Formula	Symmetry	Case	Functional	Formation energy [eV per atom]
MnFe3Al4	P4/mmm	no spin	r²SCAN	-0.01
SnClF	Pnma	-	rev-vdW-DF2	-1.80
MgInAlS4	P4122	-	r²SCAN+rVV10	-1.20
InCu₂BSe₄	I4̄2m	-	r²SCAN	-0.35
CdRuSc₂	P4/mmm	-	r²SCAN	-0.54
Ca2Sn3O8	C2/m	-	HSE	-2.16
GaY₃O₆	Cmc2₁	-	r²SCAN0	-3.50
MoY₆O₁₂	R3̄	-	HSE	-3.38
Pd₃Ca₂Sb₄	I4/mmm	-	r²SCAN	-0.77
VSbO₅	C2/c	-	r²SCAN+rVV10	-2.01
RbBS₂	R3̄c	-	r²SCAN	-1.03
Sn₃Pb	P4̄m2	-	r²SCAN+rVV10	0.09
CoFe₄V	P4/mmm	-	r²SCAN	-0.13
MnNiBi₂O₆	C2/c	-	r²SCAN+U	-1.50
RuPb₂CaO₆	R3̄	-	r²SCAN	-1.59
Sr2Ir2Sn	C2/c	-	r²SCAN+rVV10	-0.53